| compound | space group | system | theory | remark | result | measured |
|---|---|---|---|---|---|---|
| Sc2MoGa5 | I4mm | - | PET-OMat-S (machine-learned potential) | without LO-TO splitting | highest phonon wavenumber at q = 0 (without LO–TO splitting) 286 cm-1 | - |
| rock-salt SrO | No. 225 | -2.4% (110) biaxial strain | r²SCAN | - | density ρ 5.146 g/cc; ⟨dNN⟩ 2.523 Å; shortest center-to-vertex distance in the O coordination polyhedron 2.523 Å; longest O–X distance (X = first-shell neighbor) 2.575 Å; relative change in the (110) interplanar spacing 1.636 % | unstrained SrO (cubic, Fm-3m): density 4.99 g/cm³ (single crystal, 300 K) |